DFT results

Formula & Symmetry & Functional & Density [g/cm3] & Mean distance to the closest neighbouring atom [angstrom] & Lattice constant a [angstrom] & Unit-cell edge length b [angstrom] & Length of lattice vector c [angstrom] & Conventional unit cell angle β [deg] \\
\hline
monoclinic Ge1 Pt2 Si1 & Cm, no. 8 & DFT-PBEsol & 12.24 & 2.418 & 6.768 & 4.010 & 5.382 & 114.2 \\
monoclinic S2 Se1 Y2 & C2/m, no. 12 & DFT-r2SCAN & 3.956 & 2.745 & 7.000 & 11.94 & 6.930 & 111.5 \\